Computed values

Within r2SCAN shifted to the HSE06 gap, LiBC₄O₈ in Pnma is found to have a refractive index extrapolated to infinite wavelength of 1.58, an electronic part of the relative permittivity (εel) of 2.48, a n(589 nm) of 1.59, a long-wavelength refractive-index anisotropy of 0.155, a birefringence value (Δn) at λ = 589 nm of 0.165 and a νd of 50.
Within HSE06, SrAg₂PuCl₈ in P1̄ is found to have a calculated energy band gap of 1.20 eV.